[DD-PBE0 on HSE06 geometries] bixbyite In2O3 (Ia-3), Ga on In's site next to Mo on In's site, charge +1, spin 1, on the In site with 6 O at a mean 2.18 Å and the In site with 6 O at a mean 2.19 Å, about C1 symmetry, nucleus: In with 6 O at 2.11 to 2.28 Å, 3.38 Å from the atom with the most spin: indium-115 quadrupole coupling constant eQV_zz/h = -93.4 MHz, atomic spin population (Voronoi partitioning) = 0.006 electrons
[HSE06-D3(BJ)//r2SCAN+rVV10] H-covered 4H-SiC(0001) with one adatom bound to each topmost Si, etch step (*C)2SiH2 + H(g) → (*C)SiH2• + *CH (H• breaking the Si-C back bond, from the C side; once the site has reacted with 1 H2), 0.98 nm² supercell (remark: not checked against measurements; on the hexagonally stacked one of this polytype's two terraces; other bonds change too): ΔE_rxn from isolated reactants to product = -0.34 eV
[DFT-r2SCAN] In-Zn-O in the amorphous phase (In:Zn at. ratio 1:3), O atom (neighbours Zn at 1.92 Å (which has 4 O), Zn at 1.94 Å (4 O), In at 2.08 Å (5 O), Zn at 2.08 Å (4 O); 2.96 Å from the defect) at an O vacancy holding one H (charge +1; as H on metal; the missing O was bonded to 1 In and 3 Zn; nearest metals Zn at 1.8 Å, In at 2.1 Å, Zn at 2.5 Å, Zn at 2.6 Å and Zn at 2.9 Å) (remark: not checked against measurements; a learned potential made the glass; without the cell's charged background, about 0.2 eV higher per unit of positive charge; with the core hole its sign may differ): initial-state O 1s core-level binding energy shift relative to the O average in the defect-free film = 0.44 eV, initial-state chemical shift of the O 1s XPS binding energy from the same atom's defect-free value = 0.30 eV
[HSE06 + transition-state theory with r2SCAN prefactors] one H substituting for O in amorphous Al-Sn-Zn oxide (Al:Sn:Zn = 1:2:4), mean across sites (remark: a learned potential made the glass; not checked against measurements): common logarithm of the jump frequency in s⁻¹ for the lowest-barrier H migration step among metal cations, charge state +1, at 100 °C = -9.0, common logarithm of the jump frequency in s⁻¹ for the lowest-barrier H migration step among metal cations, charge state +1, at 250 °C = -2.7, common logarithm of the jump frequency in s⁻¹ for the lowest-barrier H migration step among metal cations, charge state +1, at 400 °C = 0.8
[RPBE] a single Co adatom at an A step (with a square microfacet) of Au(111): total-energy difference, adatom at the base of the step minus adatom on the terrace = -0.716 eV
[r2SCAN+rVV10] EtSH adsorbed on hydroxylated α-Al2O3(1-102), with 4.1 terminal OH and 4.1 bridging OH per nm², intact molecule, surface coverage 0.82 nm^-2 (remark: at best metastable, as a reacted form is lower in r2SCAN+rVV10): Q_Bader(adsorbate), net = -0.06 e, E_vac(after adsorption) − E_vac(before adsorption) = -0.28 eV
[r2SCAN ΔSCF] amorphous mixed oxide of indium, gallium and zinc in the atomic proportions 1:2:1, O atom (of a hydroxyl; neighbours Ga at 1.93 Å (which has 4 O), Zn at 1.98 Å (4 O), In at 2.43 Å (6 O); H at 0.985 Å; 0.99 Å from the defect) at an O vacancy holding two H (charge +2; as one H on metal and a hydroxyl; the missing O was bonded to 2 Ga and 1 Zn; nearest metals Ga at 1.6 Å, Zn at 2.7 Å, Ga at 2.8 Å, Ga at 2.8 Å and Ga at 3.1 Å) (remark: a learned potential made the glass; without the cell's charged background, about 0.2 eV higher per unit of positive charge): ΔBE(O 1s) relative to the O mean in the defect-free film = 1.85 eV
[RPBE//rev-vdW-DF2] the reaction Al(N(CH3)2)(Me-amd)* → Al(N(CH3)2)* + Me-amd* on Al/Ru-terminated RuAl(110), Me-amd: N,N'-dimethylacetamidinate (remark: this method puts whole depositions too far uphill): ΔEr (each adsorbed species calculated separately) = 0.22 eV
[rev-vdW-DF2] transition state of nitrogen in-diffusion at the Al–Ni-terminated NiAl(110) surface, most weakly bound N adatom at a coverage of 10.0 atoms/nm² (7 per cell), the rest remaining adsorbed, between its most stable surface site and its most stable subsurface site within 2.15 Å of the surface (remark: the layer reconstructs the surface, and other reconstructions may be lower): ν⊥(N) (lower of two modes perpendicular to the path, fixed host) = 508 cm^-1, higher of the two N vibrational frequencies perpendicular to the path (host atoms fixed) = 646 cm^-1
[RPBE on rescaled r2SCAN geometries] TaN (#187), substrate-free layer, 3.03 nm thick, parallel to the (0001) plane, 21 atomic planes, top and bottom surfaces terminated by tantalum (remark: functionals differ widely on its moments): density of states at the Fermi level = 0.180 states/(eV atom)
[DD-r2SCAN] wurtzite AlN (P63mc), Mg on Al's site next to a vacancy of Al, net spin 1 μB at charge +1 and 2 μB at charge 0, in a metastable form at charge 0 (remark: one charge is never the lowest (negative U); the same atoms are lower as another defect; the spin is unsure; may be a broken-symmetry spin state): transition level ε(0/+) measured from the VBM = 0.85 eV, transition level ε(0/+) measured down from the CBM = 5.80 eV
[ωB97M-V/SMD//B3LYP-D4] the aqueous cleavage of the In-N bond of In(OH)2(H2O)-NHIn(OH)2(H2O) (a cluster model of InN) by F⁻, 3 further explicit waters, etchant at 1 mol/L, a path on which the metal first binds the new group (remark: this method missed its lab check; the metal has fewer neighbors than in many solids, so may react far more easily than its film; the metal may hold too few waters; ωB97M-V's barriers on metals are below measured ones; forms with a further bridge, which can be much lower, were left out): ΔG‡ at 25 °C (maximum rise in G from the reactants or any prior minimum) = 61.7 kJ/mol, log10 of the per-bond transition state theory rate in s⁻¹ at 25 °C in 1 M etchant = 2.0